Calculated properties

## Hf3TiN in Amm2
optB86b-vdW results
remark: doubtful: it includes the strain energy of another functional's geometry
energy of mixing from Ti4N and Hf4N in the Cmmm structure: 25.99 meV/atom

## Hf2Ti2N in No. 65
r²SCAN results
remark: doubtful: the cell and its end members may not have kept one structure
energy of mixing from Ti4N and Hf4N in the Cmmm structure: 13.94 meV/atom

## HfTi3N in Amm2
RPA@r2SCAN results
remark: doubtful: the cell and its end members may not have kept one structure
energy of mixing from Ti4N and Hf4N in the Cmmm structure: 29.75 meV/atom